Calculated properties

formula & system & theory & remark & result \\
\hline
aqueous deprotonation step [ZnF₃(H₂O)₂]⁻ → [ZnF₃(OH)(H₂O)]²⁻ + H⁺ & - & r2SCAN-D4/SMD//B3LYP-D4 with 12 explicit outer waters & the same calculation in ωB97M-V/SMD missed its lab check; the method's mean absolute error on like measurements is 2.6 log units & acid dissociation constant (pKa) at 25 °C 8.5 \\
loss of H⁺ and H₂O from [Cu(C₃H₄N₂)(H₂O)₂]⁺ to give [Cu(C₃H₄N₂)(OH)] in water & ligand, in any protonation state: imidazole & r2SCAN-D4/SMD//B3LYP-D4 with 12 explicit outer waters & the same calculation in ωB97M-V/SMD missed its lab check; the method's mean absolute error on like measurements is 2.6 log units; a structure keeps a stray imaginary mode & acid dissociation constant (pKa) at 25 °C 6.3 \\
loss of H⁺ and H₂O from [Fe(C₂H₇O₇P₂)(OH)(H₂O)₄]⁺ to give [Fe(C₂H₆O₇P₂)(OH)(H₂O)₃] in water & ligand, in any protonation state: 1-hydroxyethane-1,1-diphosphonate & LC-ωPBE-D3(BJ)/SMD//B3LYP-D4 with no outer waters and a literature proton hydration energy & the same calculation in ωB97M-V/SMD missed its lab check; the method's mean absolute error on like measurements is 4.1 log units & acid dissociation constant (pKa) at 25 °C -2.2 \\
aqueous acid–base equilibrium C₅H₆N⁺ ⇌ H⁺ + C₅H₅N & ligand, in any protonation state: pyridine & r2SCAN-D4/SMD//B3LYP-D4 with 12 explicit outer waters & the method's mean absolute error on like measurements is 2.0 log units & acid dissociation constant (pKa) at 25 °C 3.9 \\
ionization of aqueous C₂H₇NO to C₂H₆NO⁻ and H⁺ & ligand, in any protonation state: ethanolamine & r2SCAN-D4/SMD//B3LYP-D4 with 12 explicit outer waters & the method's mean absolute error on like measurements is 2.0 log units & acid dissociation constant (pKa) at 25 °C 11.0 \\
acid dissociation [NbO(C₃H₂O₄)(OH)(H₂O)₂] ⇌ [NbO(C₃H₂O₄)(OH)₂(H₂O)]⁻ + H⁺ in water & ligand, in any protonation state: malonate & ωB97M-V/SMD//B3LYP-D4 with no outer waters and a literature proton hydration energy & this method missed its lab check; the method's mean absolute error on like measurements is 4.1 log units & acid dissociation constant (pKa) at 25 °C -2.9; ΔG°_rxn(25 °C) -16.6 kJ mol⁻¹ \\
aqueous deprotonation step [Si(C₆H₄O₂)(OH)₃]⁻ → [SiO(C₆H₄O₂)(OH)₂]²⁻ + H⁺ & ligand, in any protonation state: catecholate & DLPNO-CCSD(T)/CBS//B3LYP-D4 plus ωB97M-V/SMD solvation with no outer waters and a literature proton hydration energy & the same calculation in ωB97M-V/SMD missed its lab check; the method's mean absolute error on like measurements is 4.4 log units & acid dissociation constant (pKa) at 25 °C 22.4 \\
formation of neutral [In(C₂H₆O₇P₂)(OH)(H₂O)₃] and H⁺ from the [In(C₂H₆O₇P₂)(H₂O)₄]⁺ cation in water & ligand, in any protonation state: 1-hydroxyethane-1,1-diphosphonate & r2SCAN-D4/SMD//B3LYP-D4 with 12 explicit outer waters & the same calculation in ωB97M-V/SMD missed its lab check; the method's mean absolute error on like measurements is 2.6 log units & acid dissociation constant (pKa) at 25 °C 5.0 \\
formation of neutral [Ni(C₃H₂O₄)(H₂O)₄] and H⁺ from the [Ni(C₃H₃O₄)(H₂O)₄]⁺ cation in water & ligand, in any protonation state: malonate & PBE0-D3(BJ)/SMD//B3LYP-D4 with 12 explicit outer waters & the same calculation in ωB97M-V/SMD missed its lab check; the method's mean absolute error on like measurements is 2.2 log units & acid dissociation constant (pKa) at 25 °C 2.6 \\
the aqueous equilibrium [Ir(H2O)6]³⁺ ⇌ [Ir(OH)(H2O)5]²⁺ + H⁺ & - & PBE0-D3(BJ)/SMD//B3LYP-D4 with no outer waters and a literature proton hydration energy & the same calculation in ωB97M-V/SMD missed its lab check; the method's mean absolute error on like measurements is 4.1 log units & acid dissociation constant (pKa) at 25 °C -1.5 \\
reaction [Zn(C₃H₄N₂)(H₂O)₅]²⁺ ⇌ [Zn(C₃H₄N₂)(OH)(H₂O)₃]⁺ + H₂O + H⁺ in aqueous solution & ligand, in any protonation state: pyrazole & r2SCAN-D4/SMD//B3LYP-D4 with 12 explicit outer waters & the same calculation in ωB97M-V/SMD missed its lab check; the method's mean absolute error on like measurements is 2.6 log units & acid dissociation constant (pKa) at 25 °C 5.6 \\
the aqueous equilibrium [Co(OH)(H2O)5]⁺ ⇌ [Co(OH)2(H2O)4] + H⁺ & - & PBE0-D3(BJ)/SMD//B3LYP-D4 with 12 explicit outer waters & the same calculation in ωB97M-V/SMD missed its lab check; the method's mean absolute error on like measurements is 2.2 log units & acid dissociation constant (pKa) at 25 °C 9.0 \\
aqueous acid–base equilibrium C₉H₈NO⁺ ⇌ H⁺ + C₉H₇NO & ligand, in any protonation state: 8-hydroxyquinolinate & LC-ωPBE-D3(BJ)/SMD//B3LYP-D4 with no outer waters and a literature proton hydration energy & the same calculation in ωB97M-V/SMD missed its lab check; the method's mean absolute error on like measurements is 3.8 log units & acid dissociation constant (pKa) at 25 °C 4.7 \\
acid dissociation [CrO₂(O₂)(H₂O)] ⇌ [CrO₂(O₂)(OH)]⁻ + H⁺ in water & ligand, in any protonation state: peroxide & LC-ωPBE-D3(BJ)/SMD//B3LYP-D4 with no outer waters and a literature proton hydration energy & the same calculation in ωB97M-V/SMD missed its lab check; the method's mean absolute error on like measurements is 4.1 log units & acid dissociation constant (pKa) at 25 °C -1.5 \\
aqueous acid–base equilibrium C₆H₁₄NO₄⁺ ⇌ H⁺ + C₆H₁₃NO₄ & ligand, in any protonation state: bicinate & r2SCAN-D4/SMD//B3LYP-D4 with 12 explicit outer waters & the method's mean absolute error on like measurements is 2.0 log units & acid dissociation constant (pKa) at 25 °C -1.9 \\
reaction [Ba(H₂O)₉]²⁺ ⇌ [Ba(OH)(H₂O)₇]⁺ + H₂O + H⁺ in aqueous solution & - & LC-ωPBE-D3(BJ)/SMD//B3LYP-D4 with no outer waters and a literature proton hydration energy & the same calculation in ωB97M-V/SMD missed its lab check; the method's mean absolute error on like measurements is 4.1 log units & acid dissociation constant (pKa) at 25 °C 16.8 \\
acid dissociation [SnF(OH)₃(H₂O)₂] ⇌ [SnF(OH)₄(H₂O)]⁻ + H⁺ in water & - & PBE0-D3(BJ)/SMD//B3LYP-D4 with no outer waters and a literature proton hydration energy & the same calculation in ωB97M-V/SMD missed its lab check; the method's mean absolute error on like measurements is 4.1 log units & acid dissociation constant (pKa) at 25 °C 6.1 \\
the aqueous equilibrium [VO(OH)2(H2O)2] ⇌ [VO(OH)3(H2O)]⁻ + H⁺ & - & ωB97M-V/SMD//B3LYP-D4 with no outer waters and a literature proton hydration energy & this method missed its lab check; the method's mean absolute error on like measurements is 4.1 log units & acid dissociation constant (pKa) at 25 °C 5.5; ΔG°_rxn(25 °C) 31.4 kJ mol⁻¹ \\
ionization of aqueous C₂H₈O₇P₂ to C₂H₇O₇P₂⁻ and H⁺ & ligand, in any protonation state: 1-hydroxyethane-1,1-diphosphonate & ωB97M-V/C-PCM//B3LYP-D4 with no outer waters and a literature proton hydration energy & the same calculation in ωB97M-V/SMD missed its lab check & acid dissociation constant (pKa) at 25 °C -3.7 \\
the aqueous equilibrium [Bi(OH)3(H2O)] ⇌ [Bi(OH)4]⁻ + H⁺ & - & r2SCAN-D4/SMD//B3LYP-D4 with 12 explicit outer waters & the same calculation in ωB97M-V/SMD missed its lab check; the method's mean absolute error on like measurements is 2.6 log units & acid dissociation constant (pKa) at 25 °C 9.5 \\
formation of neutral [AlF₂(OH)(H₂O)₃] and H⁺ from the [AlF₂(H₂O)₄]⁺ cation in water & - & ωB97M-V/SMD//B3LYP-D4 with 12 explicit outer waters plus a DLPNO-CCSD(T) correction found without them & the same calculation in ωB97M-V/SMD missed its lab check; the method's mean absolute error on like measurements is 1.9 log units & acid dissociation constant (pKa) at 25 °C 6.9 \\
aqueous deprotonation step [Zn(OH)₃(H₂O)]⁻ → [Zn(OH)₄]²⁻ + H⁺ & - & PBE0-D3(BJ)/SMD//B3LYP-D4 with no outer waters and a literature proton hydration energy & the same calculation in ωB97M-V/SMD missed its lab check; the method's mean absolute error on like measurements is 4.1 log units & acid dissociation constant (pKa) at 25 °C 18.1 \\
solution-phase ionization [SbF₂(OH)₂]⁻ + H₂O ⇄ [SbF₂(OH)₃]²⁻ + H⁺ (solvent: water) & - & ωB97M-V/SMD//B3LYP-D4 with no outer waters and a literature proton hydration energy & this method missed its lab check; the method's mean absolute error on like measurements is 4.1 log units & acid dissociation constant (pKa) at 25 °C 21.9; ΔG°_rxn(25 °C) 125.1 kJ mol⁻¹ \\
the aqueous equilibrium [WO2(C3H2O4)(OH)(H2O)]⁻ ⇌ [WO2(C3H2O4)(OH)2]²⁻ + H⁺ & ligand, in any protonation state: malonate & LC-ωPBE-D3(BJ)/SMD//B3LYP-D4 with no outer waters and a literature proton hydration energy & the same calculation in ωB97M-V/SMD missed its lab check; the method's mean absolute error on like measurements is 4.1 log units & acid dissociation constant (pKa) at 25 °C 6.6 \\
solution-phase ionization [SbF(OH)₃]⁻ + H₂O ⇄ [SbF(OH)₄]²⁻ + H⁺ (solvent: water) & - & PBE0-D3(BJ)/SMD//B3LYP-D4 with no outer waters and a literature proton hydration energy & the same calculation in ωB97M-V/SMD missed its lab check; the method's mean absolute error on like measurements is 4.1 log units & acid dissociation constant (pKa) at 25 °C 26.6 \\
solution-phase ionization [MoOF₅]⁻ + H₂O ⇄ [MoOF₅(OH)]²⁻ + H⁺ (solvent: water) & - & PBE0-D3(BJ)/SMD//B3LYP-D4 with 12 explicit outer waters & the same calculation in ωB97M-V/SMD missed its lab check; the method's mean absolute error on like measurements is 2.2 log units & acid dissociation constant (pKa) at 25 °C 9.4 \\
reaction [Sn(C₃H₄N₂)(H₂O)₃]²⁺ ⇌ [Sn(C₃H₄N₂)(OH)(H₂O)]⁺ + H₂O + H⁺ in aqueous solution & ligand, in any protonation state: imidazole & LC-ωPBE-D3(BJ)/SMD//B3LYP-D4 with no outer waters and a literature proton hydration energy & the same calculation in ωB97M-V/SMD missed its lab check; the method's mean absolute error on like measurements is 4.1 log units & acid dissociation constant (pKa) at 25 °C 0.9 \\
acid dissociation [PO(OH)₃] ⇌ [PO₂(OH)₂]⁻ + H⁺ in water & - & r2SCAN-D4/SMD//B3LYP-D4 with no outer waters and a literature proton hydration energy & the same calculation in ωB97M-V/SMD missed its lab check; the method's mean absolute error on like measurements is 4.0 log units & acid dissociation constant (pKa) at 25 °C 1.1 \\
the aqueous equilibrium [VO(O2)(OH)2]⁻ ⇌ [VO2(O2)(OH)]²⁻ + H⁺ & ligand, in any protonation state: peroxide & LC-ωPBE-D3(BJ)/SMD//B3LYP-D4 with no outer waters and a literature proton hydration energy & the same calculation in ωB97M-V/SMD missed its lab check; the method's mean absolute error on like measurements is 4.1 log units & acid dissociation constant (pKa) at 25 °C 12.9 \\
formation of neutral [VO₂(H₂PO₄)(H₂O)₃] and H⁺ from the [VO₂(H₃PO₄)(H₂O)₃]⁺ cation in water & ligand, in any protonation state: phosphate & r2SCAN-D4/SMD//B3LYP-D4 with no outer waters and a literature proton hydration energy & the same calculation in ωB97M-V/SMD missed its lab check; the method's mean absolute error on like measurements is 4.0 log units & acid dissociation constant (pKa) at 25 °C -4.7 \\
aqueous deprotonation step [WO₃(OH)]⁻ → [WO₄]²⁻ + H⁺ & - & ωB97M-V/SMD//B3LYP-D4 with 12 explicit outer waters plus a DLPNO-CCSD(T) correction found without them & the same calculation in ωB97M-V/SMD missed its lab check; the method's mean absolute error on like measurements is 1.9 log units & acid dissociation constant (pKa) at 25 °C 5.0 \\
loss of H⁺ and H₂O from [CaF(H₂O)₇]⁺ to give [CaF(OH)(H₂O)₅] in water & - & ωB97M-V/SMD//B3LYP-D4 with 12 explicit outer waters & this method missed its lab check; the method's mean absolute error on like measurements is 1.6 log units & acid dissociation constant (pKa) at 25 °C 12.0; ΔG°_rxn(25 °C) 68.8 kJ mol⁻¹ \\